Within r²SCAN+U, La2CuFeO6 in R-3 is found to have a rms displacement along one axis at 298 K (La) of 0.074 Å, a rms displacement along one axis at 298 K (Cu) of 0.056 Å, a rms displacement along one axis at 298 K (Fe) of 0.059 Å and a rms displacement along one axis at 298 K (O) of 0.093 Å.
Within PBEsol+U, Ba1 Eu2 O5 Pt1 in #117 is found to have a largest shear thickness coupling k2 of 0.0 %, a largest clamped film e31f of 0.00 C/m² and a largest harvesting figure of 0 GPa.